Computed values

Compound & Symmetry & System & Method & Remark & Result \\
\hline
tetragonal ordered SnS0.2Se0.6Te0.2 & I4mm, no. 107 & - & HSE06 & - & volume 28 Å³ per atom \\
orthorhombic BeCdO2 & Pmn21, no. 31 & - & PBEsol & - & lowest optical phonon at the zone centre (negative if imaginary) 66.68 cm⁻¹ \\
orthorhombic Cu2CdHfS2Se2 & Fmm2, no. 42 & - & LDA & - & calculated smallest direct gap 1.066 eV \\
monoclinic FrAgCu2Se2 & C2/m, no. 12 & - & r²SCAN+D3(BJ) & - & volume 31 Å³ per atom \\
tetragonal BeHgSn2As4 & I-4, no. 82 & - & rSCAN & doubtful: the gap is so narrow that the bands may be crossed or inverted & calculated smallest direct gap 0.110 eV \\
tetragonal Ga2SnS & I-42d, no. 122 & - & LDA & - & volume 24 Å³ per atom \\
Ca2TaNO3 & Cmcm & on the lattice of Sr2TaNO3 & HSE06 & - & mean distance to the nearest neighbour 2.134 Å; mean distance from the Ca site to its 8 nearest neighbours 2.687 Å \\
triclinic TaVSe5 & P-1, no. 2 & - & vdW-DF-C09 & - & density of states within about 0.4 eV of the Fermi level 0.589 states/eV per atom \\